formula & symmetry & functional & remark & largest lasting moment of a d shell in the paramagnet [μB] & largest instantaneous moment of a d shell [μB] \\
\hline
dimanganese phosphide (Mn$_{2}$P) & No. 129 & PBEsol+DMFT & not the ground state & 2.756 & 3.134 \\